Simulation summary

- TaNi2B4 in Immm: HSE06 calculated band-gap energy 0.0 eV
- TiRuSi in Pnma, no. 62, -3% biaxial strain in the (001) plane: r²SCAN calculated band-gap energy 0.0 eV